IrCu(010) surface (space group C2/m), 8.0-Å-thick slab; HSE03; electron work function 4.6 eV
MgZrPd2(110) surface (space group Fm-3m), 11.4-Å-thick slab; HSE06; electron work function 3.8 eV
HfTi2Ga2 (space group P4/mbm), Hg substituting for Ga (Hg_Ga), dopant: Hg, 6.25%; r2SCAN (remark: doubtful: the cells may differ in a second way, such as a distortion that only some of them made, so their differences needn't come from the stated change); density of states within about 0.4 eV of the Fermi energy 0.949 states/eV per atom
TaSi (space group P213), (001) surface, 10.0 Å film; BEEF-vdW; electron work function 4.3 eV
theta-Al2O3, Nb substituting for Al (Nb_Al) (6-fold site), substituted fraction x = 1/12; HSE06; ΔE_sub 3.5 eV
CsTl4I5(100) surface (space group Immm), 9.9-Å-thick slab; r2SCAN; nearest-neighbor distance averaged over all atoms 3.344 Å; film thickness measured between the outermost atomic centers 8.264 Å; shortest interatomic contact 3.272 Å
Hf2Mo3Si (space group P63/mmc), Zr substituting for Hf, 25% Zr; r2SCAN; unit-cell edge length a 5.260 Å; c 8.627 Å; average distance from the dopant site to its 16 nearest neighbors 3.123 Å; ΔV/V (per-atom volumes) 0.363 %
LiRuO3 (space group C2/m); N12; heat of formation -1.2 eV atom⁻¹
SiO2(001) surface (space group P21/c), 12.3-Å-thick slab; AM05 (remark: doubtful: it includes the strain energy of another functional's geometry); surface energy 0.7 J/m2 [expt.: SiO2 (amorphous): mean surface energy 0.26 J/m² (296 K, total surface energy (enthalpy), heat of solution)]
Cu2Al2SSe3 (space group C2), Sb substituting for Se (Sb_Se) (site 2 of 2), substituted fraction x = 1/18; DD-RSH-CAM; calculated largest E_g near the Fermi energy 1.360 eV; total spin magnetic moment of the cell 1 Bohr magnetons; max. atomic spin moment m_s 0.387 Bohr magnetons
Y5ScN6 (space group C2/m), Hf substituting for Y (Hf_Y) (site 3 of 3), substituted fraction x = 1/15; r2SCAN (remark: doubtful); ΔE_sub -0.7 eV
Ba2CaTaO6 (space group C2/m); SevenNet-l3i5 (machine-learned potential); bulk modulus B_0 106 GPa
CaGeSeO6 (space group P312); MACE-MPA-0 (machine-learned potential); heat of formation -1.7 eV atom⁻¹
Au3Ag2In2 (space group C2/m), (100) surface, 17.7 Å film; r2SCAN; electron work function 4.4 eV
InAl4As3Sb2(010) surface (space group Cm), 8.4-Å-thick slab; HSE12; electron affinity 3.9 eV
Sr3CaZr4O12 (space group Pm); r2SCAN; average nearest-neighbor distance around Sr (CN = 8) 2.696 Å; average nearest-neighbor distance around Ca (CN = 8) 2.622 Å
Mg6Pd5Sn (space group Immm); PET-OMAD-S (machine-learned potential) (remark: doubtful: it relaxed to a cell whose proportions differ from the given one's by over 8%); Hill shear modulus 28.10 GPa; Hill Young's modulus E_H 76.27 GPa; Poisson's ratio ν_H in the Hill approximation 0.357; isotropic aggregate V_P 4.354 km s⁻¹; isotropic aggregate V_S 2.052 km s⁻¹; Θ_D (elastic) 270.0 K
GaS(001) surface (space group Pnnm), 10.9-Å-thick slab; HISS; calculated band gap 2.4 eV [expt.: bulk GaS (P63/mmc): band gap 2.5 eV]
CdZn2O3 (space group Cc), neutral H interstitial, 36-atom cell; PBEsol; calculated electronic gap between occupied and empty levels 0.000 eV
Ga3AlAs3Sb (space group R3m), (11-20) surface, 4.1 Å film; HSEsol; electron affinity 3.5 eV
RhTeS2(11-20) surface (space group R-3m), 7.1-Å-thick slab; PBEsol; electron work function 5.0 eV
NiAuSn4 (space group P21/c); LDA; density of states within about 0.4 eV of the Fermi energy 0.431 states/eV per atom
K2SrCd2O4(010) surface (space group C2/m), 5.6-Å-thick slab; HISS; electron affinity 1.8 eV
BeZnTe2 (space group Cm), (010) surface, 6.2 Å film; r2SCAN; surface energy 0.4 J/m2